## 39-degree asymmetric boundary where the (2 -1 2) face of one C11b WSi2 grain meets the (3 -7 14) face of another
PBEsol with spin–orbit coupling + Landauer transport results
remark: the same calculation in r2SCAN missed its lab check on pure metals' clean boundaries; a lower structure may exist; sensitive to the cell, as the crystal has few channels
specific resistance: 12.4 fΩ m²
mean electron reflection probability for incidence from the (2 -1 2) grain: 64.2 %
mean electron reflection probability for incidence from the (3 -7 14) grain: 67.1 %
area-normalised Landauer conductance, G/A: 0.05273 ×10¹⁵ S/m²

## free-standing (101) slab of nonpolar orthorhombic (Pbcn) HfO2 with 8 cation layers, indexed with a = 4.9 Å, b = 5.7 Å, c = 5.2 Å, coverage of 3 H2O per 41 Å² on each surface
r²SCAN+rVV10 results
remark: not checked against measurements; sensitive to the arrangement of H; the k-mesh can miss a band edge
electron affinity from the bulk CBM, averaged over both surfaces: 1.50 eV

## otherwise H-terminated Ge(110), reaction SnCl4(g) → SnCl3* + Cl* (dissociative adsorption) at two bonded surface atoms (bare Ge and bare Ge), A = 1.36 nm² per surface cell
r²SCAN+rVV10 results
remark: this method missed its lab check on barriers; no saddle was found
Ea from the start of the path: 0.00 eV

## amorphous Al2O3 with 7.2 OH per nm², surface O atom (bonded to H and Al, and to Al of the adsorbate; 0.2 Å below the adsorbate-free surface's top heavy atom) beside intact adsorbed AlHMe2, coverage 0.90 per nm²
r²SCAN+rVV10 results
remark: one small patch, and a learned potential made the glass; the surface is metastable, as it has a lower form; a bond of the surface opens
length of the O–H bond: 0.96 Å
length of the O–Al bond: 1.82 Å
O–Al bond length to the adsorbate: 1.88 Å

## In3AlAs4 (space group P-43m, #215), Ru interstitial, atomically ordered alloy
HSE06 hybrid DFT results
nearest-neighbor Ru-Al distance (charge state +1): 2.51 Å
nearest-neighbor Ru-Al distance (charge state 0): 2.45 Å

## an isolated pair of neutral Br and Sn atoms, lowest electronic state found, relative to the separate atoms
scalar-relativistic LDA results
remark: not checked against measurements
E_int at R = 2.2 Å: -3.599 eV

## an adlayer of atomic N on Si-terminated TiSi(210) (axes b < c < a), 0.97 nm² cell
RPBE//rev-vdW-DF2 results
remark: not checked against measurements; the surface itself rearranges; lies above a mixture of thinner and denser layers in rev-vdW-DF2; may be far too high, as forms that rebuild the surface were set aside
E_form per adsorbate (mean, 12.3 nm⁻², N2(g) reference): -0.44 eV

## gaseous RuEt⁻, triplet, anion of: ethylruthenium
ωB97M-V//ωB97X-D3(BJ) results
remark: the singlet is spin-contaminated, so the true gap is probably about twice this; spin-contaminated
E(singlet) − E(triplet): 0.51 eV

## Hf0.5Zr0.5O2:(Y,Ta) in the polar Pca2₁ phase, on 3.12% and 3.12% of cation sites respectively, at zero stress, one Hf15Zr15YTaO64 SQS realization, spatially uniform switching, roles of polar and spacer layers exchanged
DFT (PBEsol) results
remark: not checked against measurements; another path to the same state is lower
energy barrier for polarization reversal: 90.4 meV per formula unit

## amorphous Si3N4 film surface with NH2 and NH site densities of 4.3 and 4.3 nm⁻², respectively, reaction Ru(chd)(CO)3 → Ru(chd)(CO)2* + CO (Ru(chd)(CO)3 = tricarbonyl(1,3-cyclohexadiene)ruthenium), surface cell area 1.16 nm², p = 10 Pa
transition-state theory on rev-vdW-DF2//r²SCAN+rVV10 results
remark: this method missed its lab check on sticking probabilities; its edge-sharing tetrahedra may be unusually reactive; one patch of a glass that a learned potential made; the slab has a lower form
log10 of the net rate per site in s⁻¹ at 150 °C, ignoring competing reactions: -12.0
log10 of the net rate per site in s⁻¹ at 250 °C, ignoring competing reactions: -9.8
log10 of the net rate per site in s⁻¹ at 350 °C, ignoring competing reactions: -8.4
log10 of the net rate per site in s⁻¹ at 450 °C, ignoring competing reactions: -7.3

## melt-quenched amorphous InGaZnO4 (quench rate 270 K/ps), O atom (bonded to 1 In, 1 Ga and 2 Zn; 3.13 Å from the defect) at an O vacancy (charge +2; the missing O was bonded to 3 In and 1 Zn; nearest metals In at 1.8 Å, Zn at 2.2 Å, In at 2.4 Å, In at 2.6 Å and Zn at 3.3 Å)
r2SCAN meta-GGA results
remark: such values missed their lab check; a learned potential made the glass; includes a lasting rearrangement of the glass
NQCC C_Q for ¹⁷O: -1.28 MHz
EFG asymmetry parameter η: 0.30

## e + C2Cl4 → Cl + CCl2CCl+ + 2e (dissociative ionization, gas phase), parent molecule: tetrachloroethylene
B2GP-PLYP-D3(BJ)//ωB97X-D3(BJ) results
remark: this method's mean absolute error is over its lab check's limit
thermochemical threshold at 0 K: 12.50 eV